DFT results

According to r2SCAN+U, AgCr(PO$_{4}$)$_{2}$ [P$\bar{1}$, #2] has a 11 component of the elastic stiffness tensor in Voigt notation of 105 GPa, a 12 component of the elastic stiffness tensor in Voigt notation of 45.2 GPa, a 13 component of the elastic stiffness tensor in Voigt notation of 31.5 GPa, a 22 component of the elastic stiffness tensor in Voigt notation of 183 GPa, a 23 component of the elastic stiffness tensor in Voigt notation of 45.3 GPa and a 33 component of the elastic stiffness tensor in Voigt notation of 119 GPa. At the DFT (r2SCAN) level, 193Ir Mössbauer spectroscopy of V$_{5}$Mo$_{2}$Ir [I4/mmm, #139] shows an Ir isomer shift δ (vs. Ir metal) of 1.93 mm/s. According to GW (G₀W₀@HSE06), NbWO5 [C2/c] has a calculated min. direct gap of 1.39 eV, a quasiparticle renormalization factor Z at the VBM of 0.78 and a QP renormalization factor Z$_{CBM}$ of 0.80. At the r2SCAN+rVV10 level, BaPdAuSb$_{2}$ [P2$_{1}$/m, #11] shows a mean Ba Bader volume of 26.0 Å^3, a mean Pd Bader volume of 22.3 Å^3, a mean Au Bader volume of 24.8 Å^3 and a mean Sb Bader volume of 26.0 Å^3. At the DFT (r2SCAN) level, La$_{7}$YCo$_{3}$ [P3m1, #156] shows a mass per unit volume of 5.88 g cm⁻³. According to DFT (r2SCAN), La$_{2}$Pd$_{6}$B [P$\bar{3}$m1, #164] has an electric field gradient V$_{zz}$ at La of -11.4 ×10²¹ V/m², an EFG asymmetry parameter η at the La site of 0.00, a La quadrupolar coupling constant C$_{Q}$ (absolute value) of 56.9 MHz, a highest-frequency La NQR line of 12.2 MHz, an electric field gradient V$_{zz}$ at Pd of 11.2 ×10²¹ V/m² and an EFG asymmetry parameter η at the Pd site of 0.92. According to DFT (r2SCAN), LaRh3BP [Cmcm] has an average volume per atom of 16.3 Å³ per atom. According to r2SCAN+rVV10, Ga2SnBi [P21/m] (remark: elastically unstable) has a 11 component of the elastic stiffness tensor in Voigt notation of 62.8 GPa, a 12 component of the elastic stiffness tensor in Voigt notation of 45.9 GPa, a 13 component of the elastic stiffness tensor in Voigt notation of 52.0 GPa, a 22 component of the elastic stiffness tensor in Voigt notation of 60.0 GPa, a 23 component of the elastic stiffness tensor in Voigt notation of 43.0 GPa and a 33 component of the elastic stiffness tensor in Voigt notation of 53.8 GPa. At the DFT (r2SCAN) level, CeCoSi [P4/nmm, #129] shows a ΔH$_{f}$ of -0.65 eV atom⁻¹. At the r2SCAN+rVV10 level, C$_{15}$H$_{15}$CuN$_{2}$O$_{6}$P [P$\bar{1}$, #2] shows a magnetic moment of 0.03 μB per atom. According to DFT (r2SCAN), Hf3Cu4Ge4 [Immm] has a distance between the nearest copper and germanium atoms of 2.37 angstrom and a distance between the nearest hafnium and germanium atoms of 2.77 angstrom. At the DFT (r2SCAN) level, BaCo$_{4}$Sn$_{12}$ [Im$\bar{3}$, #204] shows an average QTAIM charge of Ba of 1.13 e, an average QTAIM charge of Co of -0.47 e and an average QTAIM charge of Sn of 0.06 e. At the DFT (r2SCAN) level, LaCu$_{5}$ [F$\bar{4}$3m, #216] shows an incompressibility of 106 GPa. At the hybrid DFT (HSE06) level, MnTi$_{2}$(PO$_{4}$)$_{3}$ [R$\bar{3}$c, #167] shows a largest magnitude of the magnetisation integrated over one Mn-centred atomic sphere of 4.37 Bohr magnetons and a largest magnitude of the magnetisation integrated over one Ti-centred atomic sphere of 0.36 Bohr magnetons. At the r2SCAN+rVV10 level, RbBa$_{2}$NpS$_{5}$ [Immm, #71] shows an electric field gradient V$_{zz}$ at Rb of 3.43 ×10²¹ V/m², an EFG asymmetry parameter η at the Rb site of 0.24, a Rb quadrupolar coupling constant C$_{Q}$ (absolute value) of 11.1 MHz, a highest-frequency Rb NQR line of 5.59 MHz, an electric field gradient V$_{zz}$ at Ba of -6.80 ×10²¹ V/m² and an EFG asymmetry parameter η at the Ba site of 0.27. According to hybrid DFT (HSE06), C10H12N4OS [P-1] has a calculated E$_{g}$ of 4.32 eV.